r2SCAN predicts that Hf1 N2 Ti2 (Immm, orthorhombic) has a calculated density of 8.16 g/cm³, an E_hull (compound itself excluded from the hull) of -29 meV/atom, a cohesive energy (E_coh) of 6.74 eV/atom and a total DOS at the Fermi energy of 0.40 per eV per atom. r2SCAN gives cobalt monophosphide (CoP) (Pnma, orthorhombic) (non-spin-polarized) a calculated density of 6.64 g/cm³, a cohesive energy (E_coh) of 4.56 eV/atom and a total DOS at the Fermi energy of 0.49 per eV per atom. When CoP (MnP type, Pnma) is measured, the density is 6.24 g/cm³. PBE predicts that Fe1 H7 K1 Mg1 (R3, rhombohedral) has a calculated density of 2.13 g/cm³, an E_hull (compound itself excluded from the hull) of 110 meV/atom and a cohesive energy (E_coh) of 2.38 eV/atom. PBE gives Cr1 Na2 Se4 Si1 (Pc, monoclinic) a calculated density of 3.34 g/cm³, an E_hull (compound itself excluded from the hull) of 156 meV/atom and a cohesive energy (E_coh) of 3.30 eV/atom.